DFT results

Within LDA, Si2CO2 (space group I-4m2) is found to have a calculated bandgap energy of 2.63 eV.